First-principles data

r2SCAN run on Sr₂IrAl₂ (#12) finished: enthalpy of formation = -0.47 eV/atom
PET-OMat-S (machine-learned potential) run on MgAuP (#194), at 4 GPa finished: volume per atom = 17.8 A^3/atom